First-principles data

1. Zr4AuAg [P4/mmm], (110) surface, 9.2 Å film: r2SCAN meta-GGA mean distance to the nearest neighbour 2.914 Å, distance between the film's outermost nuclei 6.869 Å, shortest distance between two atoms 2.890 Å
2. intermetallic TiNb2Zn6(10-10) slab [P6/mmm, hexagonal], 6.3 Å thick film: r2SCAN meta-GGA mean distance to the nearest neighbour 2.598 Å, distance between the film's outermost nuclei 4.558 Å, shortest distance between two atoms 2.516 Å